Compound	System	Theory	Remark	Molecular E_ads, negative for exothermic adsorption [eV]
amorphous SiO₂ with 4.1×10¹⁴ OH/cm²	Mo(CO)6 adsorbed on a full inhibitor layer of (dimethylamino)trimethylsilane (bound by SiMe3(NMe2) + H* → SiC3H9* + C2H7N; 2.8 per nm²), supercell area of 1.45 nm²	ωB97M-V//r2SCAN+rVV10	not checked against measurements; one patch of a glass that a learned potential made; the slab has a lower form	-0.60
clean tungsten (110) surface	bis(tert-butylimido)bis(dimethylamido)molybdenum adsorbed on a full inhibitor layer of pyridine (bound by pyridine → C5H4N* + ½ H2; 4.7 per nm²), less one molecule per cell,, supercell area of 1.48 nm²	rev-vdW-DF2//r2SCAN+rVV10	not checked against measurements	-1.03
clean ruthenium (0001) surface	TaCl5 adsorbed on a full inhibitor layer of aniline (bound by aniline → C6H6N* + ½ H2; 1.9 per nm²), supercell area of 1.57 nm²	optB88-vdW//r2SCAN+rVV10	not checked against measurements; the inhibitors move aside, over an unknown barrier	-2.36
Si₃N₄ (amorphous, 4.3 F and 4.3 NH per nm² of surface)	(dimethylamino)trimethylsilane adsorbed, supercell area of 1.16 nm²	r2SCAN+rVV10	not checked against measurements; one patch of a glass that a learned potential made; the slab has a lower form	-0.76
clean molybdenum (110) surface	tetrakis(dimethylamido)hafnium adsorbed on a full inhibitor layer of acetylacetone (enol) (bound by Hacac → C5H7O2* + ½ H2; 3.3 per nm²), supercell area of 1.54 nm²	optB88-vdW//r2SCAN+rVV10	not checked against measurements	-0.93
TiN(111), with a full layer of O in the places of the next N, and H on one O in three	dicarbonyl(cyclopentadienyl)(ethyl)ruthenium adsorbed, 0.93 nm² cell	r2SCAN+rVV10	not checked against measurements	-0.96